We ran HSEsol+SOC on a film, in (11-20) orientation, of barium strontium copper silicide BaSrCu2Si2 (approximately 8 Å thick, with Cs on the outermost Ba sites) (remark: doubtful: this k-mesh is coarse for a metal) and found that its work function φ is 3.03 eV.
We ran HSE on Bi at the Pb position (site 3 of 3) in lead titanium tin oxide Pb3TiSn2O9 (P3m1) (1-in-6 replacement) (remark: doubtful: it includes the strain energy of another functional's geometry) and found that its substitutional energy is 2.08 eV.
We ran r²SCAN on Hg substituting for Ga (5-fold site) in La2ZnGa3Al4 (P-4m2) (1 in 12) and found that its electronic density of states near the Fermi level (within about 0.4 eV) is 0.361 states/eV per atom.
We ran TM on TaMo2BC (Pmc21) and found that its V/N is 11.6 Å^3/atom.
We ran HSE on the (110) surface of MgScRhPt (F-43m) (4.5 Å film) and found that its electronic density of states near the Fermi level (within about 0.2 eV) is 0.302 states/eV per atom.
When HfNbTaTiC4 (P-1) is calculated with r2SCAN+SOC (remark: doubtful: it includes the strain energy of another functional's geometry), the ΔEf is -0.93 eV/atom.
When the yttrium indium selenide Y4InSe3 (I4/mmm) is calculated with r2SCAN+D3(BJ), the computed bandgap energy is 0.00 eV.
When Pt2SSe3 (Cm) is calculated with r2SCAN+D3(BJ), the electronic density of states near the Fermi level (within about 0.4 eV) is 0.150 states/eV per atom.
We ran r²SCAN on Pd9Sn2Bi intermetallic (P4/mmm) and found that its electronic density of states near the Fermi level (within about 0.4 eV) is 0.338 states/eV per atom.
We ran HSEsol on the (100) surface of MnAuAg (I4mm) (8.3 Å film) and found that its computed bandgap energy is 0.00 eV.
When CsKTeSe (P3m1) is calculated with GGA-PBEsol, the C33 is 14.72 GPa, the C44 is 8.29 GPa, the Poisson's ratio (Hill) is 0.300, the longitudinal sound speed in the polycrystalline material is 2.430 km s⁻¹, the speed of sound (shear waves, polycrystal) is 1.298 km s⁻¹ and the Debye temperature derived from elastic moduli is 124.2 K.
When a neutral Al-on-Co antisite in RuCoAl (F-43m) (24-atom cell, from the pure elements) is calculated with GGA-PBEsol, the ΔEf is -1.41 eV.